formula	symmetry	system	theory	result
gamma-Mg2O4Si	-	uniaxial strain ε = -2.4% along [110]	mBJ	conduction-band effective mass 0.45 m0
HfN6W5	P-31m	-	r²SCAN	formation enthalpy -0.47 eV/atom
BiITe	-	isolated sheet	PBE	lowest optical-branch frequency at the BZ center (negative for an imaginary mode) 59.17 cm^-1
HgSiTe4Zn	I-4	-	PET-OMAD-S (machine-learned potential)	elastic constant C44 22.29 GPa